a single W adatom on two layers of pseudomorphic Cu on Ru(0001) / r²SCAN+rVV10 (remark: not checked against measurements; the adatom is metastable, as it's lower once it enters or rearranges the surface; it's partly embedded in the top layer; functionals disagree on its spin; the added element's arrangement is assumed) / hopping diffusion barrier E_hop along the lowest-barrier direction 0.349 eV / surface exchange barrier 0.180 eV
single O atom adsorbed on clean InAs(110) / HSE06//r²SCAN+rVV10 (remark: the same calculation in r2SCAN+rVV10 missed its lab check on barriers; the saddle lies beneath the surface) / hopping diffusion barrier E_hop along the lowest-barrier direction 1.975 eV / Ed (hopping, second easiest direction) 2.093 eV
single Y atom adsorbed on clean MgO(100) / DFT-PBEsol (remark: the same calculation in r2SCAN+rVV10 missed its lab check on barriers; the program warned about an electronic state) / hopping diffusion barrier E_hop along the lowest-barrier direction 0.713 eV
single Mg adatom on fully H-passivated 4H-SiC(0001), one H on every outermost Si atom / r²SCAN+rVV10 (remark: this method missed its lab check on barriers; a barrier under about 0.01 eV isn't resolved) / hopping diffusion barrier E_hop along the lowest-barrier direction 0.007 eV
adsorbed Bi monomer on ML 1T-ZrS2 / HSE06//r²SCAN+rVV10 (remark: the same calculation in r2SCAN+rVV10 missed its lab check on barriers) / hopping diffusion barrier E_hop along the lowest-barrier direction 0.267 eV
single Sb adatom on bare CoSi2(111), ending in a Si-Co-Si trilayer / rev-vdW-DF2 (remark: the same calculation in r2SCAN+rVV10 missed its lab check on barriers) / hopping diffusion barrier E_hop along the lowest-barrier direction 0.550 eV
isolated Mo atom adsorbed on graphene at +1.5% biaxial strain / r²SCAN+rVV10 (remark: this method missed its lab check on barriers; functionals disagree on its spin) / hopping diffusion barrier E_hop along the lowest-barrier direction 0.006 eV
individual Zn adatom on the TiN(111) slab whose next-layer N sites are saturated with adsorbed NH / r²SCAN+rVV10 (remark: this method missed its lab check on barriers; an idealized termination) / hopping diffusion barrier E_hop along the lowest-barrier direction 0.014 eV